We ran DFT (r2SCAN) on InP (F-43m) with Ca on 3.12% of the In sites (6.1×10²⁰ cm⁻³) (periodic array of neutral dopants, at the undoped r2SCAN+rVV10 lattice, no spin-orbit coupling) (remark: not checked against measurements) and found that its hole–dopant scattering potential (rms matrix element × cell volume) for states 0.53 Å⁻¹ apart and 0.23 eV from the band edge is 48 eV Å³.
We ran TASK on r2SCAN geometries on P-4m2 GaAlAs2 with 6.8×10²⁰ Be atoms/cm³ occupying 6.25% of the Al positions (ordered alloy, periodic array of neutral dopants, at the undoped r2SCAN lattice, no spin-orbit coupling) (remark: not checked against measurements) and found that its hole–dopant scattering potential (rms matrix element × cell volume) for states 0.55 Å⁻¹ apart and 0.21 eV from the band edge is 9 eV Å³.
We ran DFT (r2SCAN) on GaP (F-43m) with Ge on 6.25% of the P sites (1.5×10²¹ cm⁻³) (periodic array of neutral dopants, at the undoped r2SCAN lattice, no spin-orbit coupling) (remark: not checked against measurements) and found that its hole–dopant scattering potential (rms matrix element × cell volume) for states 0.81 Å⁻¹ apart and 0.29 eV from the band edge is 140 eV Å³.